First-principles data

Task: estimate the r2SCAN+SOC result for TaWMoSi6(1 1 0) surface in I4mm, tetragonal (film thickness 6.8 Å).
Answer: DOS near EF (about ±0.2 eV) 0.588 states/eV per atom

Task: estimate the DFT (PBEsol) result for a (100) surface slab of LaAu3Al3 (~9 Å thick, indexed on the ordered crystal's axes, outermost Al replaced by Ga).
Answer: DOS near EF (about ±0.2 eV) 0.466 states/eV per atom